First-principles data

- Lu5Pb3 (P63/mcm): r²SCAN mass per unit volume 11.49 g/cm³, decomposition energy ΔEd (compound minus competing phases) -73 meV/atom, cohesive energy Ec 4.35 eV atom⁻¹, density of states at the Fermi level 0.49 per eV per atom
- TlTe (#140): r²SCAN mass per unit volume 8.02 g/cm³, decomposition energy ΔEd (compound minus competing phases) 12 meV/atom, cohesive energy Ec 2.45 eV atom⁻¹ [experimental value: TlTe (tetragonal, I4/mcm): density = 8.42 g/cm³]
- LiSr3NbO6 (R-3c): r²SCAN mass per unit volume 4.92 g/cm³, decomposition energy ΔEd (compound minus competing phases) -13 meV/atom, cohesive energy Ec 5.78 eV atom⁻¹
- Cs2Pb2O3 (I213): r²SCAN mass per unit volume 6.36 g/cm³, decomposition energy ΔEd (compound minus competing phases) -52 meV/atom, cohesive energy Ec 3.61 eV atom⁻¹
- S₂N₂ (#14): rev-vdW-DF2 mass per unit volume 2.35 g/cm³, decomposition energy ΔEd (compound minus competing phases) 674 meV/atom [experimental value: density = 2.2 g/cm³ (monoclinic)]
- CuCl₂ (#9): r2SCAN+rVV10 mass per unit volume 3.67 g/cm³, decomposition energy ΔEd (compound minus competing phases) 32 meV/atom, cohesive energy Ec 3.02 eV atom⁻¹ [experimental value: CuCl2 (C2/m): density = 3.39 g/cm³ (293 to 298 K), cohesive energy = 2.85 eV per atom (heats of formation)]
- AsCl₆ (#12): r2SCAN+D4 mass per unit volume 2.31 g/cm³, decomposition energy ΔEd (compound minus competing phases) 59 meV/atom
- La2HgZrO6 (Pnnm): r²SCAN mass per unit volume 6.82 g/cm³, decomposition energy ΔEd (compound minus competing phases) 76 meV/atom, cohesive energy Ec 6.15 eV atom⁻¹
- Al3MoO6 (R-3): r2SCAN+U mass per unit volume 4.88 g/cm³, decomposition energy ΔEd (compound minus competing phases) 19 meV/atom
- Sr₃Mn₂O₇ (#139): r²SCAN mass per unit volume 5.59 g/cm³, decomposition energy ΔEd (compound minus competing phases) 9 meV/atom, cohesive energy Ec 5.35 eV atom⁻¹
- Rb2ZnSiTe4 (C2): r²SCAN mass per unit volume 4.19 g/cm³, decomposition energy ΔEd (compound minus competing phases) 9 meV/atom, cohesive energy Ec 2.84 eV atom⁻¹
- CaMgMo2N4 (P-3m1): r²SCAN mass per unit volume 6.22 g/cm³, decomposition energy ΔEd (compound minus competing phases) 13 meV/atom, cohesive energy Ec 5.34 eV atom⁻¹
- VO (Pbcm): r2SCAN+U mass per unit volume 5.57 g/cm³, decomposition energy ΔEd (compound minus competing phases) 34 meV/atom [experimental value: VO (rock-salt, Fm-3m): density = 5.758 g/cm³ (287 K)]
- CrVO4-type InPO₄ (#63): r2SCAN+U mass per unit volume 4.78 g/cm³ [experimental value: density = 4.9 g/cm³]
- NaReN₂ (#194), no spin: r²SCAN mass per unit volume 9.44 g/cm³, cohesive energy Ec 5.04 eV atom⁻¹
- shandite-type Pd₃Pb₂Se₂: r²SCAN mass per unit volume 9.73 g/cm³, decomposition energy ΔEd (compound minus competing phases) 6 meV/atom, cohesive energy Ec 3.74 eV atom⁻¹, density of states at the Fermi level 0.38 per eV per atom [experimental value: Pd3Pb2Se2 (phase not stated): density = 10.1 g/cm³ (calculated from X-ray cell)]
- RbCoO₂ (#4): r2SCAN+U mass per unit volume 4.47 g/cm³, decomposition energy ΔEd (compound minus competing phases) 24 meV/atom [experimental value: RbCoO2 (orthorhombic, Pbca): density = 4.46 g/cm³ (powder, directly measured, not X-ray density)]
- LaAc3Fe4O12 (P4/nbm): r2SCAN+U mass per unit volume 8.17 g/cm³
- Hg₄SO₄ (#21): r²SCAN mass per unit volume 7.62 g/cm³, decomposition energy ΔEd (compound minus competing phases) 67 meV/atom, cohesive energy Ec 2.55 eV atom⁻¹
- HgNiF₆ (#148): r²SCAN mass per unit volume 6.16 g/cm³, cohesive energy Ec 3.00 eV atom⁻¹
- Cs₃W₂Cl₉ (#160): PBE mass per unit volume 4.07 g/cm³, decomposition energy ΔEd (compound minus competing phases) 19 meV/atom, cohesive energy Ec 3.67 eV atom⁻¹
- NaAg2AlF6 (Fm-3m): PBE mass per unit volume 4.78 g/cm³, decomposition energy ΔEd (compound minus competing phases) 13 meV/atom, cohesive energy Ec 4.00 eV atom⁻¹
- cubic BaFeO₃: r2SCAN+rVV10 mass per unit volume 6.62 g/cm³, decomposition energy ΔEd (compound minus competing phases) 57 meV/atom, cohesive energy Ec 5.42 eV atom⁻¹, density of states at the Fermi level 0.11 per eV per atom [experimental value: BaFeO3 (perovskite type): density = 6.303 g/cm³ (X-ray cell volume)]
- K₂BeSiO₄ (#82): r²SCAN mass per unit volume 2.98 g/cm³, decomposition energy ΔEd (compound minus competing phases) -16 meV/atom, cohesive energy Ec 5.35 eV atom⁻¹
- NbVCo₂Sn₂ (#194): r²SCAN mass per unit volume 8.85 g/cm³, decomposition energy ΔEd (compound minus competing phases) 151 meV/atom, cohesive energy Ec 4.56 eV atom⁻¹, density of states at the Fermi level 0.38 per eV per atom
- U₄BN₃ (#221): r²SCAN mass per unit volume 13.56 g/cm³, decomposition energy ΔEd (compound minus competing phases) 194 meV/atom, cohesive energy Ec 6.36 eV atom⁻¹, density of states at the Fermi level 0.86 per eV per atom
- ZnNiO2 (P4/mmm): r2SCAN+U mass per unit volume 6.87 g/cm³, decomposition energy ΔEd (compound minus competing phases) 54 meV/atom
- Mn4PbSb3 (P63/mmc): r²SCAN mass per unit volume 7.46 g/cm³, decomposition energy ΔEd (compound minus competing phases) 36 meV/atom, cohesive energy Ec 3.07 eV atom⁻¹, density of states at the Fermi level 0.38 per eV per atom
- NiV₂Se₄ (#12): PBE mass per unit volume 6.53 g/cm³, decomposition energy ΔEd (compound minus competing phases) 23 meV/atom, cohesive energy Ec 4.31 eV atom⁻¹, density of states at the Fermi level 0.82 per eV per atom
- NiTiF₆ (#163): r2SCAN+U mass per unit volume 3.83 g/cm³, decomposition energy ΔEd (compound minus competing phases) 7 meV/atom
- MgSO₃·5H₂O (#1), no spin: r2SCAN+rVV10 mass per unit volume 2.02 g/cm³, cohesive energy Ec 3.86 eV atom⁻¹
- α-Fe₂O₃: r²SCAN mass per unit volume 5.32 g/cm³, cohesive energy Ec 5.26 eV atom⁻¹ [experimental value: density = 5.26 g/cm³ (hematite, from specific gravity), cohesive energy = 4.97 eV per atom (rhombohedral, atomization enthalpy at 298 K, thermochemical cycle)]